Calculated properties

DFT-HSE06 predicts that monoclinic Ga2Si2O7 in C2/c has a computed minimum vertical gap between the valence and conduction bands of 5.98 eV and a computed E_gap with SO coupling of 5.98 eV.
DFT-HSE06 predicts that tetragonal LaZnPO in P4/nmm has a computed minimum vertical gap between the valence and conduction bands of 1.48 eV, a theoretical density of 5.73 g/cm3 and an energy above the convex hull of competing phases of -102 meV per atom. In experiments on it, the band gap is 1.5 eV (approximate).